{"compound": "LiCu₃", "space_group": "R3̄m, No. 166", "method": "SevenNet-l3i5 (machine-learned potential)", "B_0 [GPa]": 104}
{"compound": "V5Ru6Zn", "space_group": "Cmmm", "system": "(010) surface, 6.3 Å film", "method": "DFT (r2SCAN)", "specific surface energy [J/m²]": 2.94}